{"formula": "Pt6AgAu3Cu4", "sg": "P1", "xc": "HSE06", "remark": "doubtful: it includes the strain energy of another functional's geometry", "ΔH_mix relative to Pt3Ag2Cu2 (C2/m) and Pt3Au2Cu2 (C2/m) [meV atom⁻¹]": -2.207}